clean Rh(111) surface, surface Rh atom (bonded to 9 Rh, and to 2 C of the adsorbate; 0.2 Å above the adsorbate-free surface's top heavy atom) beside intact adsorbed C2H4, at a coverage of 1.01/nm² by r2SCAN on r2SCAN+rVV10 geometries => Bader effective charge of rhodium in the ground state 0.06 e, Bader charge on Rh in the core-hole state, including the charge of the hole -0.06 e